DFT results

| compound | space group | system | method | strain-induced change in total energy [meV/atom] | shear stress component [GPa] |
|---|---|---|---|---|---|
| rhombohedral Mg<sub>2</sub>Pb<sub>3</sub> | R-3m, rhombohedral | +3.6% shear strain between [0001] and [11-20] | r²SCAN | -2.110 | -0.373 |